[r2SCAN+rVV10] Co (0001), bare, reaction CoCp2 → C10H9Co* + H* (by C-H scission; CoCp2 = bis(cyclopentadienyl)cobalt) at a full inhibitor layer of bis(dimethylamino)dimethylsilane (bound by SiMe2(NMe2)2 → SiC6H17N2* + ½ H2; 0.7 per nm²), 1.47 nm² surface unit cell (remark: its electronic state is in doubt): q_Bader of the reacting Co atom at the transition state = 0.02 e, q_Bader of the reacting C atom at the transition state = -0.23 e, q_Bader of the reacting H atom at the transition state = -0.04 e
[r2SCAN+rVV10] Ru (0001), bare, reaction CoCp(CO)2 → Co(C5H5)(CO)* + CO* (CoCp(CO)2 = dicarbonyl(cyclopentadienyl)cobalt) at a full inhibitor layer of acetylacetone (enol) (bound by Hacac → C5H7O2* + ½ H2; 2.5 per nm²), 1.57 nm² surface unit cell (remark: the inhibitors move aside, over an unknown barrier): q_Bader of the reacting Co atom at the transition state = 0.68 e, q_Bader of the reacting C atom at the transition state = 0.67 e
[r2SCAN+rVV10] wz-CoO(0001) with 5.7 bridging OH nm⁻², as a model of the native oxide on cobalt, reaction BuSH → SBu* + H* (by S-H scission; BuSH = butanethiol), 1.40 nm² surface unit cell (remark: an unconfirmed saddle): q_Bader of the reacting Co atom at the transition state = 1.25 e, q_Bader of the reacting O atom at the transition state = -1.22 e, q_Bader of the reacting S atom at the transition state = -0.06 e, q_Bader of the reacting H atom at the transition state = 0.03 e